DFT results

According to r2SCAN, Nb3TaO8 [C222] (at a pressure of 4 GPa) has a longest distance from O to its first shell of neighbours of 2.211 Å and a change in volume of -2.302 %.

At the r2SCAN+D3(BJ) level, In5Ga3Te8 [P3m1] (remark: doubtful) shows a mean electron mass of 0.11 electron masses.

At the PBEsol level, chalcopyrite-type NaPN2 (biaxial ε∥ = -2.4%, (001) plane) shows a hole mass (harmonic mean over directions) of 1.957 m_e, an energy relative to the unstrained cell of 8.500 meV/atom and a mean in-plane stress, positive in tension of -5.178 GPa.

At the r2SCAN level, SnGe3Te4 [Pm] (remark: doubtful: it includes the strain energy of another functional's geometry) shows an energy of formation of -0.05 eV per atom.

According to PBEsol, a sheet of CoMoS2Se2 (+1.5% uniaxial strain in its plane, at right angles to a shortest lattice vector) has a density of states within about 0.2 eV of the Fermi level of 0.566 states/eV per atom, a spin polarisation near the Fermi level of 53.32 % and a largest spin moment on one atom of 0.732 μB.

According to r2SCAN, Pt2Si [I4/mmm] (-1% biaxial strain in the (001) plane) has a density of states within about 0.2 eV of the Fermi level of 0.228 states/eV per atom, a mean Fermi velocity of 11.57 10⁵ m/s, an energy relative to the unstrained cell of 3.422 meV/atom and a mean in-plane stress, positive in tension of -3.659 GPa.

At the PBEsol level, SiGe [P3m1] shows an energy of formation of 0.02 eV per atom.

At the PBE level, Sc2InAlN4 [Cm] shows a lattice constant a of 10.49 Å, a lattice constant b of 3.160 Å, a lattice constant c of 5.454 Å, a density of 5.357 g/cm³, a mean distance to the nearest neighbour of 2.171 Å and a β of the conventional cell of 99.49 °.

According to PBEsol, K2SnCl6 [P21/c] (+2.4% biaxial strain in the (010) plane, other dimensions held) has a calculated smallest direct gap of 2.982 eV.

According to PBE, LiTlSnSb2 [P-4m2] has a density of states within about 0.2 eV of the Fermi level of 0.299 states/eV per atom.

According to PBE, Cr3Ru3B [Fd-3m] has an energy of formation of 0.28 eV per atom.

According to GFN1-xTB (tight binding), AlB7P8 [Imm2] has a volume of 16.5 Å³ per atom.